Simulation summary

Compound  Symmetry  Method  Remark  Formation energy [eV atom⁻¹]
PtIrGeSi  Pm  SCAN  doubtful: it includes the strain energy of another functional's geometry  -0.69
CdCu2Sr2Ge3  Amm2  DFT-HSE06  doubtful: it includes the strain energy of another functional's geometry  -0.31